DFT results

crystal  method  remark  energy relative to the P42/nmc structure [meV/atom]
rutile titanium dioxide  DFT (r2SCAN)  doubtful: it includes the strain energy of another functional's geometry  -118.4